Computed values

formula  space group  case  theory  remark  result
tetragonal Sc3AgIn2  No. 123  (110) surface plane, film thickness 4.7 Å  HSE  -  work function 3.7 eV
AlB2-type MoB2  -  N substituting for B (N_B), doped with 2.78% nitrogen  r²SCAN  -  lattice constant a 3.042 Å; lattice constant c 3.290 Å; mean distance from the doped site to its 3 nearest neighbours 1.563 Å; change in volume per atom 0.617 %
Sb2SeS2  -  freestanding sheet  PET-OMAD-S (machine-learned potential)  -  energy of mixing from Sb2S3 and Sb2Se3 as such sheets 3.816 meV/atom
tetragonal Zr4Ru  No. 87  neutral vacant Ru site (Va_Ru), supercell of 25 atoms  GGA-PBEsol  -  density of states within about 0.4 eV of the Fermi level 1.081 states/eV per atom
CsZn2BO3Cl2  R32  neutral B interstitial, 36-atom cell, from the pure elements  r²SCAN+rVV10  doubtful: it includes the strain energy of another functional's geometry  defect formation energy 3.2 eV
tetragonal Ti5RuFe4  No. 123  -  MACE-MPA-0 (machine-learned potential)  -  bulk modulus 184 GPa
hexagonal IrZnGa  No. 189  neutral vacant Zn site (Va_Zn), supercell of 27 atoms  r²SCAN  -  density of states within about 0.4 eV of the Fermi level 0.358 states/eV per atom
tetragonal Ti2Pt2GaSb  No. 122  (110) surface plane, film thickness 8.6 Å  GGA-PBEsol  -  work function 4.3 eV
monoclinic ordered In0.375Al0.625N  No. 8  Sc substituting for In (Sc_In) (site 3 of 3), 1/9 substitution  r²SCAN  -  theoretical widest gap near the Fermi level 2.354 eV; theoretical gap between filled and empty levels 2.354 eV
CdSnP2 chalcopyrite  -  Br substituting for P (Br_P), 1/16 substitution  HSE  -  lattice constant a 5.950 Å; lattice constant c 11.78 Å; mean distance from the doped site to its 4 nearest neighbours 2.940 Å; change in volume per atom 2.231 %
Cd5STe4  Cm  -  r²SCAN  -  volume 33 Å³/atom
tetragonal ordered CaSe0.8Te0.2  No. 87  (001) surface plane, film thickness 9.0 Å  HSE  -  electron affinity 2.2 eV
monoclinic PbSnSTe  No. 8  (010) surface plane, film thickness 6.4 Å  GGA-PBEsol  -  ionization energy 4.4 eV
Cu4Al4TeSe3S4  P1  -  HSE  -  theoretical band gap 2.4 eV
HfPt4Se9Te  P3m1  neutral Se vacancy (site 1 of 9), 45-atom cell  HSE06+D3(BJ)  -  density of states within about 0.4 eV of the Fermi level 0.158 states/eV per atom
orthorhombic RuCoAl2  No. 25  neutral Ru antisite on the Co site (Ru_Co) (next to 8 Al, 4 Co and 2 Ru), supercell of 24 atoms  HSE  -  density of states within about 0.4 eV of the Fermi level 0.344 states/eV per atom